Q: What does transition-state theory on optB88-vdW//r²SCAN+rVV10 give for H2O adsorbed on a full inhibitor layer of 1,3-dimethylimidazol-2-ylidene (bound by IMe → C5H7N2* + ½ H2; 3.4 per nm²) on W(110) (clean surface) (1.48 nm² supercell, gas pressure 10 Pa) (remark: r2SCAN+rVV10 missed its lab check on layers' densities and losses)?
A: The log10 of the equilibrium fractional coverage by the intact molecule, ignoring reactions (250 °C) is -7.6.

Q: What does transition-state theory on HSE06-D3(BJ)//r²SCAN+rVV10 give for bis(ethylbenzene)molybdenum adsorbed on SiO2 (amorphous, Si-CH3 surface density 4.1/nm²) (1.45 nm² supercell, gas pressure 10 Pa) (remark: not checked against measurements; one patch of a glass that a learned potential made; the slab may have a lower form)?
A: The log10 of the equilibrium fractional coverage by the intact molecule, ignoring reactions (250 °C) is -7.0.

Task: estimate the transition-state theory on ωB97M-V//r²SCAN+rVV10 result for tris(cyclopentadienyl)lanthanum adsorbed on a full inhibitor layer of aniline (bound by aniline + OH* → C6H6N* + H2O; 4.2 per nm²), less one molecule per cell, on a-HfO2 (6.7 OH/nm²) (1.19 nm² supercell, gas pressure 10 Pa) (remark: not checked against measurements; one patch of a glass that a learned potential made; with estimated vibrations).
Answer: log10 of the equilibrium fractional coverage by the intact molecule, ignoring reactions (250 °C) -2.8

Q: What does transition-state theory on rev-vdW-DF2//r²SCAN+rVV10 give for H2 adsorbed on amorphous Ta2O5 with 4.7 OH per nm², carrying the product of O-H* + Mo(NMe2)4 → O-Mo(NMe2)3* + HNMe2 (with further changes of bonds) (1.27 nm² supercell, gas pressure 10 Pa) (remark: not checked against measurements; one patch of a glass that a learned potential made; the precursor's own reaction is doubtful; the slab has a lower form)?
A: The log10 of the equilibrium fractional coverage by the intact molecule, ignoring reactions (250 °C) is -7.8.

Task: estimate the transition-state theory on HSE06-D3(BJ)//r²SCAN+rVV10 result for MoCl5 adsorbed on a full inhibitor layer of 3-hexyne (bound by hexyne + H* → C6H11*; 2.8 per nm²), less one molecule per cell, on wurtzite CoO(0001) with 5.7 bridging OH per nm² (a model of native cobalt oxide) (1.40 nm² supercell, gas pressure 10 Pa) (remark: not checked against measurements; with estimated vibrations).
Answer: log10 of the equilibrium fractional coverage by the intact molecule, ignoring reactions (400 °C) 0.0

Task: estimate the transition-state theory on rev-vdW-DF2//r²SCAN+rVV10 result for H2 adsorbed on hydroxylated monoclinic ZrO2(-111), with 4.5 bridging OH per nm², carrying the product of O-H* + Mo(MeCp)(CO)2(NO) → O-Mo(CO)2(NO)* + MeCpH (1.33 nm² cell, gas at 10 Pa) (remark: not checked against measurements; the reference surface relaxed to a lower form).
Answer: log10 of the equilibrium fractional coverage by the intact molecule, ignoring reactions (250 °C) -7.1

Task: estimate the transition-state theory on optB88-vdW//r²SCAN+rVV10 result for bis(cyclopentadienyl)dimethylhafnium adsorbed on a full inhibitor layer of acetylacetone (enol) (bound by Hacac → C5H7O2* + ½ H2; 2.7 per nm²) on bare Cu(111) (1.48 nm² cell, gas at 10 Pa) (remark: not checked against measurements; with estimated vibrations).
Answer: log10 of the equilibrium fractional coverage by the intact molecule, ignoring reactions (250 °C) -6.5

Q: What does transition-state theory on rev-vdW-DF2//r²SCAN+rVV10 give for TaCl5 adsorbed on a full inhibitor layer of butanethiol (bound by BuSH → C4H9S* + ½ H2; 5.7 per nm²) on Ru(0001) (clean surface) (1.57 nm² supercell, gas pressure 10 Pa) (remark: not checked against measurements; with estimated vibrations)?
A: The log10 of the equilibrium fractional coverage by the intact molecule, ignoring reactions (400 °C) is -9.3.

Task: estimate the transition-state theory on rev-vdW-DF2//r²SCAN+rVV10 result for MoOCl4 adsorbed on NH-terminated TiN(111) (a full NH monolayer on the sites of the next N layer) (0.93 nm² supercell, gas pressure 10 Pa) (remark: not checked against measurements; crowded by its periodic images; the adsorbed molecule is an ion).
Answer: log10 of the equilibrium fractional coverage by the intact molecule, ignoring reactions (250 °C) 0.0

Task: estimate the transition-state theory on optB88-vdW//r²SCAN+rVV10 result for tetrakis(dimethylamido)hafnium adsorbed on a full inhibitor layer of benzoic acid (bound by PhCOOH + NH2* → C7H5O2* + NH3; 4.3 per nm²), less one molecule per cell, on amorphous Si3N4 with 4.3 NH2 and 4.3 NH per nm² (1.16 nm² cell, gas at 10 Pa) (remark: not checked against measurements; one patch of a glass that a learned potential made; the slab has a lower form; with estimated vibrations).
Answer: log10 of the equilibrium fractional coverage by the intact molecule, ignoring reactions (250 °C) -6.4

Task: estimate the transition-state theory on optB88-vdW//r²SCAN+rVV10 result for Mo(CO)6 adsorbed on a full inhibitor layer of acetic acid (bound by AcOH → C2H3O* + O* + ½ H2; 3.9 per nm²), less one molecule per cell, on Mo(110) (clean surface) (1.54 nm² supercell, gas pressure 10 Pa) (remark: not checked against measurements; with estimated vibrations).
Answer: log10 of the equilibrium fractional coverage by the intact molecule, ignoring reactions (250 °C) -4.9

Q: What does transition-state theory on optB88-vdW//r²SCAN+rVV10 give for (1,3-cyclohexadiene)(p-cymene)ruthenium adsorbed on native oxide of molybdenum, modeled as amorphous MoO3 with 4.1 OH per nm² (1.46 nm² supercell, gas pressure 10 Pa) (remark: not checked against measurements; one patch of a glass that a learned potential made)?
A: The log10 of the equilibrium fractional coverage by the intact molecule, ignoring reactions (250 °C) is 0.0.

Task: estimate the transition-state theory on optB88-vdW//r²SCAN+rVV10 result for bis(acetylacetonato)dioxomolybdenum adsorbed on a full inhibitor layer of acetic acid (bound by AcOH + OH* → C2H3O2* + H2O; 5.4 per nm²), less one molecule per cell, on a-Al2O3 (7.2 OH/nm²) (1.11 nm² supercell, gas pressure 10 Pa) (remark: not checked against measurements; one patch of a glass that a learned potential made; the reference layer relaxed to a lower form; the slab has a lower form; with estimated vibrations).
Answer: log10 of the equilibrium fractional coverage by the intact molecule, ignoring reactions (250 °C) -1.6

Task: estimate the transition-state theory on rev-vdW-DF2//r²SCAN+rVV10 result for H2 adsorbed on disordered RuO2 layer on Ru(0001), with 3.8 OH per nm² (a model of ruthenium's native oxide), carrying the product of MoCl5 → MoCl4* + Cl* (1.57 nm² cell, gas at 10 Pa) (remark: not checked against measurements; a structure isn't fully relaxed; its electronic state is in doubt; one patch of a glass that a learned potential made; the precursor's own reaction is doubtful).
Answer: log10 of the equilibrium fractional coverage by the intact molecule, ignoring reactions (250 °C) -7.7